First-principles data

When Rb₂AuF (R3̄m) is calculated with r²SCAN-L, the volume per atom is 30 Å3/atom.

When Ba2SrAs2 (P-3m1) is calculated with DFT-PBEsol, the volume per atom is 35 Å3/atom.

We ran DFT-r2SCAN on In₄BP₂Sb₃ (R3m) and found that its volume per atom is 28 Å3/atom.

We ran r²SCAN+D3(BJ) on Sr₂CdSe₃ (Immm) and found that its volume per atom is 28 Å3/atom.

When Ge₂Si (P3m1) ((0001) plane strained biaxially by -1.5%) is calculated with DFT-r2SCAN, the volume per atom is 21 Å3/atom.

When ScPdIn₅ (P4/mmm) is calculated with r²SCAN+D3(BJ)-ATM, the volume per atom is 22 Å3/atom.

We ran DFT-r2SCAN on BaLaSi₂Ge₂ (P3̄m1) and found that its volume per atom is 25 Å3/atom.

When AgHS (Aem2) (-1.5% biaxial strain in the (100) plane) is calculated with r²SCAN+D3(BJ) (remark: doubtful: it relaxed to a cell whose proportions differ from the given one's by over 8%), the volume per atom is 18 Å3/atom.

We ran DFT-HSE06 on SrMg₂H₆ (P4/mmm) (under 4 GPa) and found that its volume per atom is 12 Å3/atom.

When CsRbAgSb (Ama2) is calculated with DFT-PBEsol, the volume per atom is 38 Å3/atom.

When Hf₅Co (P4/mmm) is calculated with BEEF-vdW, the volume per atom is 20 Å3/atom.

When CuZn₂WAs₄ (I4̄2m) is calculated with DFT-PBEsol, the volume per atom is 22 Å3/atom.